Calculated properties

With HSE06, we obtain for a vacancy of Si next to interstitial F in 4H-SiC (P63mc) (4H polytype, charge 0, spin 3/2, on the hexagonal site of Si, about Cs symmetry, nucleus: C with 4 Si at 1.88 to 1.89 Å, 2.87 Å from the atom with the most spin, mean of 2 alike) (remark: a state with opposed spins is lower; not HSE06's ground state) an isotropic ¹³C hyperfine coupling constant of 5.46 MHz, a ¹³C anisotropic hyperfine parameter b (A∥ = a + 2b) of 1.35 MHz, a net unpaired spin inside the atomic Voronoi polyhedron of 0.036 electrons, a s-orbital spin population in the atom's PAW sphere of 0.003 electrons and a p-orbital spin population in the atom's PAW sphere of 0.019 electrons.